Within r2SCAN, ScWO4 [I41/a] (on the lattice of LuWO4) is found to have an average nearest-neighbor distance of 1.932 Å and an average Sc-site bond length (8 nearest neighbors) of 2.314 Å.